Calculated properties

Formula & Space group & System & Theory & Remark & Result \\
\hline
cubic BAs & - & $\mathrm{Fe_{B}}$, in its lowest form at each charge & r2SCAN & the spin is unsure; not checked against measurements & acceptor ionization energy (0/-) 0.45 eV; pressure derivative of the (0/-1) level position above the valence-band maximum -7 meV/GPa; pressure coefficient of E$_C$ − ε(0/-1) 0 meV/GPa \\
Cu$_3$Al & Pmmn, No. 59 & free-standing [001] NW (diameter 0.74 nm), with the a axis shorter than b, 16 atoms per repeat, as Al4Cu12, 300 K, current along the wire & PBEsol on rescaled r2SCAN geometries & not checked against measurements & ballistic conductance 4.93 G₀; Sharvin conductance per unit cross section G$_{Sh}$/A 0.891 ×10¹⁵ S/m²; ballistic conductance per unit area relative to bulk 0.931; σ/σ$_{bulk}$ (same constant τ) 0.760 \\
reaction Ru(hfac)2(CO)2* → Ru(CF3C(O)CC(CF3)O)(hfac)(CO)2* + H* on Ru(0001) precovered with 13.2 Al per nm² & - & 1.59 nm² cell, hfac: hexafluoroacetylacetonate & optB88-vdW//rev-vdW-DF2 & the same calculation in rev-vdW-DF2 missed its lab check on clean surfaces' barriers; the barrier may be too high, as the path starts above the reactants' lowest state; the surface itself rearranges; the layer rearranges into a higher form than its reference, and a lower one may exist; the search may have missed a lower arrangement of the layer & transition-state energy relative to the gas-phase reactant -1.34 eV \\
HF attack on the germanium model cluster Ge(GeH$_3$)(OH)$_2$-GeH$_3$ with Ge–Ge bond rupture in aqueous solution & - & 2 further explicit waters, etchant at 1 mol/L, direct path with no adduct & ωB97M-V/SMD//B3LYP-D4 & this method missed its lab check; ωB97M-V's barriers for Ge and SiGe are far above those from measured etch rates & gas-phase electronic energy component of the Gibbs free energy of activation at 25 °C 110.2 kJ/mol; implicit solvation contribution to the free energy barrier at 25 °C -22.8 kJ/mol; zero-point component ΔE$_{ZPE}$ of the Gibbs activation energy at 25 °C 1.2 kJ/mol; thermal enthalpy correction to ΔG‡ (excluding ZPE) at 25 °C -1.0 kJ/mol; −TΔS‡ at 25 °C 50.1 kJ/mol \\
amorphous oxide of In and Zn in the atomic ratio 1:2 & - & In atom (bonded to 5 O; to 6 O without the defect; 2.22 Å from the defect) at an O vacancy (charge 0; the missing O was bonded to 1 In and 3 Zn; nearest metals Zn at 1.7 Å, Zn at 1.8 Å, In at 2.2 Å, Zn at 2.7 Å and In at 3.0 Å) & r2SCAN & not checked against measurements; a learned potential made the glass; it may ionize in a larger cell; includes a lasting rearrangement of the glass; with the core hole its sign may differ & In 1s binding energy shift in the initial-state approximation, relative to the In mean in the pristine film 0.28 eV; initial-state In 1s core-level binding energy shift relative to the same atom in the defect-free structure 0.26 eV \\
amorphous oxide of In and Zn in the atomic ratio 2:1 & - & O atom (bonded to 2 In and 2 Zn; 2.98 Å from the defect) at interstitial H (charge -1; as a hydroxyl; nearest metals Zn at 2.4 Å, In at 2.5 Å, Zn at 2.8 Å, Zn at 2.8 Å and Zn at 2.9 Å) & r2SCAN & not checked against measurements; a learned potential made the glass; it may ionize in a larger cell; metals trap two of the electrons, and in HSE06 such forms are almost never as stable as charge +1; includes a lasting rearrangement of the glass; without the cell's charged background, about 0.2 eV higher per unit of positive charge; with the core hole its sign may differ & O 1s binding energy shift in the initial-state approximation, relative to the O mean in the pristine film -0.21 eV; initial-state O 1s core-level binding energy shift relative to the same atom in the defect-free structure -0.15 eV \\
ligand-transfer intermediate in the gas-phase reaction RhF$_6$ + SiH$_2$I$_2$ → RhF$_5$I + SiH$_2$FI & - & quartet, whose only reacting bonds are the old Rh-F and the new Si-F & ωB97X-D3(BJ) & - & Rh-F internuclear distance for the bond broken in going from reactants to products 2.15 angstrom; Rh-F Mayer bond order (bond broken by the reaction) 0.22; Si-I internuclear distance for the bond broken in going from reactants to products 6.13 angstrom; Si-I Mayer bond order (bond broken by the reaction) 0.00; Rh-I internuclear distance for the bond formed in going from reactants to products 3.36 angstrom; MBO(Rh–I) for the bond formed during the reaction 0.03 \\
substitutional H at a site 1.8 Å below the Rh(100) surface & - & H sits at the side of the vacancy, whose formation is included & BEEF-vdW on rescaled rev-vdW-DF2 geometries & the same calculation in rev-vdW-DF2 missed its lab check on pure metals & substitution energy E$_{sub}$, H on Rh site, μ_H = ½ μ(H$_2$, gas), μ_Rh = μ(bulk Rh) 1.24 eV; energy change on moving the impurity to this site from an equivalent site 3.7 Å below the surface -0.67 eV \\
GaAs & F$\bar{4}$3m, No. 216 & periodically ordered alloy containing 1 Si_Ga per 8 Ga lattice sites, neutral Ga7SiAs8 cell of symmetry F-43m, in shear on (111) along [11-2], other stresses relaxed & r2SCAN & - & volumetric strain at a shear strain of 42% -6.1 %; volumetric strain at a shear strain of 43.8% -6.6 %; volumetric strain at a shear strain of 44.6% -6.8 % \\
GaN(10$\bar{1}$0):F,H (F on each top Ga, H on each top N) & - & recoil ejection of H from the surface, kick along the outward normal to the H atom, which has 1 H-N bond to the surface and lies 0.65 Å below the highest atom, 0.99 nm² cell at 0 K & r2SCAN & - & H–N internuclear separation for the bond holding it to the surface before the recoil is applied 1.03 angstrom; Bader partial charge on the recoil hydrogen atom before it is kicked 0.50 e; average net atomic charge (Bader) per N atom bonded to it before the recoil is applied -1.52 e \\
Ti on Ta's site in amorphous Ir45Ta55 & - & mean over sites & r2SCAN & a learned potential made the glass & Bader effective charge of Ti, positive for electron loss 1.25 e; QTAIM atomic volume of Ti 9.6 Å3; local magnetic moment of Ti 0 μ_B; nearest-neighbor distance of Ti 2.57 angstrom \\
wurtzite Al0.67Sc0.33N with P on 4.17% of the anion sites & - & stress-free, one quasi-random Al32Sc16P2N46 cell, uniform polarization reversal through the layered hexagonal structure & r2SCAN & not checked against measurements & barrier height for polarization switching 161.8 meV per formula unit; energy of the polarization-reversed state with respect to the starting state, for a fixed dopant arrangement 2.8 meV per formula unit; half of the polarisation reversal 2P_s along the c-axis 109.5 μC/cm² \\
GeS$_2$ (amorphous) & - & one HCl molecule, at one cell's lowest site, centred 3.56 Å from the nearest atom of the undisturbed glass, closest contact H to S 2.37 Å & r2SCAN on r2SCAN+rVV10 geometries & not checked against measurements; a learned potential made the glass; for the intact gas, which may also react with the glass & gas insertion energy E$_{ins}$ (w.r.t. the free gas, negative for binding) -0.23 eV \\
S/Nb(110) with 3.3 S atoms nm⁻² adsorbed on the originally clean surface & - & 0.92 nm² cell & rev-vdW-DF2//r2SCAN+rVV10 & r2SCAN+rVV10 missed its lab check on level shifts & Φ 5.04 eV; Δφ vs. the unmodified surface 0.32 eV \\
dissociation of adsorbed SiH$_4$ into adsorbed SiH$_3$ and H on W-covered, Si-terminated tetragonal WSi$_2$(112) (18.5 W nm⁻²) & - & 1.24 nm² cell & rev-vdW-DF2 & this method missed its lab check on clean surfaces' barriers; an adsorbed state may be short-lived; the surface itself rearranges; the layer rearranges into a higher form than its reference, and a lower one may exist; the layer is metastable; only an estimate, as no saddle converged & reverse reaction barrier with respect to separately adsorbed products 1.48 eV \\
amorphous oxide of In and Zn in the atomic ratio 1:5 & - & O atom (bonded to 3 Zn; to 4 Zn without the defect; 2.52 Å from the defect) at an O vacancy (charge +2; the missing O was bonded to 1 In and 2 Zn; nearest metals In at 2.1 Å, Zn at 2.3 Å, Zn at 2.4 Å, Zn at 3.1 Å and Zn at 3.1 Å) & LAK on r2SCAN geometries & such values missed their lab check; a learned potential made the glass & oxygen-17 quadrupolar coupling C_Q 2.35 MHz \\
clean Ta(110) surface & - & surface Ta atom (bonded to 2 H and 10 Ta, and to S of the adsorbate; 0.1 Å above the adsorbate-free surface's top heavy atom) beside reacted H2S (split into S (on Ta) and 2 × H (on Ta)), coverage 0.81 per nm² & RPBE ΔSCF on r2SCAN+rVV10 geometries & other products may be lower & E$_B$(Ta 4f7/2) (E$_F$ = 0, calibrated to one experimental line) 22.29 eV; Ta 4f7/2 core-level shift with respect to the substrate line 0.73 eV \\
near-interface Si-O bond (regular, non-defective) in SiO$_2$ on polar-face GaN & - & 1.3 Å into the amorphous SiO2 from interface 1, the Ga face, (0001), of GaN against SiO2, total charge 0, reaction: among the atoms of Si-O + HCl, a step that breaks O-H and forms O-H & HISS & one path at one site in one model; a more direct path may be much lower; not checked against measurements & forward barrier height 1.11 eV; E$_a$,rev 1.37 eV \\
Si(111), with one H on each top Si atom & - & etch step (*Si)Si(OH)3 + H(g) → *Si• + SiH(OH)3(g) (H• breaking the last Si-Si back bond), 1.15 nm² cell & r2SCAN+rVV10 & a state is metallic, and so sensitive to the k-mesh & zero-point energy correction to the barrier relative to the adsorbed reactant 0.12 eV; zero-point energy difference, transition state minus isolated reactants 0.14 eV \\
parallel bilayer of CdI2-type ZnBr2 on SnS2 with its upper layer shifted 7/12 of the cell's long diagonal from AbC CaB stacking & - & sites lettered from the bottom, anions in capitals, strained to a common lattice, AbC AbC is at 1/3 & r2SCAN+rVV10 & not checked against measurements & relative energy with respect to AbC AbC stacking 9.34 meV per unit cell; interlayer gap Δz between the interfacial atomic planes 3.281 angstrom; change in electrostatic potential from the bottom vacuum to the top vacuum 75.5 mV \\
aqueous cleavage of the Si-H bond of SiH(NH2)2-H (a cluster model of hydrogen-rich nitride or polysilazane) by HF & - & 3 further explicit waters, etchant at 1 mol/L, associative path & LC-ωPBE-D3(BJ)/SMD//B3LYP-D4 & this method missed its lab check; the change with temperature is unreliable; probably overstates the barrier, as another protonated group would leave first & log10(k$_{Eyring}$/s⁻¹) per bond at 80 °C with 1 mol/L etchant -0.1 \\
aqueous-phase oxidation of AlCl2(H2O)-SbH2 (a model cluster for AlSb) with Br2 at the Al-Sb bond & - & one-step oxidation, [etchant] = 1 M, 3 extra explicit H2O & ωB97M-V/SMD//B3LYP-D4 & this method missed its lab check; rough, as its top isn't a saddle; the metal has fewer neighbors than in many solids, so may react far more easily than its film; the metal may hold too few waters; ωB97M-V's barriers on metals are below measured ones & activation free energy at 25 °C (largest rise from the reactants or any earlier minimum) 7.9 kJ/mol; log10(k$_{Eyring}$/s⁻¹) per bond at 25 °C with 1 mol/L etchant 11.4 \\
monoclinic ZrO2 & P21/c & Y on Zr's site next to a vacancy of O, charge -1, on the O site with 3 Zr at 2.05 to 2.16 Å & r2SCAN & the vacancy's electrons may be shared out unevenly & mean Bader charge on 2 O atoms at 3.6 Å from the defect centre -1.35 e; net Bader charge of one zirconium atom located 4.1 Å from the centre of the defect 2.65 e \\
BP & F$\bar{4}$3m, No. 216 & indium on the boron sublattice at the P-core 30° Shockley partial dislocation, Burgers vector 1/6⟨112⟩, line along ⟨110⟩, glide plane (111), core structure: glide set, with its core atoms paired along the line, one defect per 12.8 Å of line & r2SCAN & - & shortest interatomic distance from In in the bulk crystal (charge state 0) 2.32 angstrom; Löwdin charge of In in the bulk, charge state 0 0.24 e; bulk defect relaxation volume (q = 0) 22.2 Å3 \\